r2SCAN run on amorphous InGaZnO4, Zn atom (bonded to 4 O; 3.48 Å from the defect) at an O vacancy holding one H (charge +1; as H on metal; the missing O was bonded to 3 In; nearest metals In at 2.0 Å, In at 2.1 Å, In at 2.3 Å, Zn at 3.1 Å and In at 3.1 Å) (remark: such values missed their lab check; a learned potential made the glass) finished: quadrupole coupling C_Q of ⁶⁷Zn = 23.0 MHz, field-gradient asymmetry η = 0.73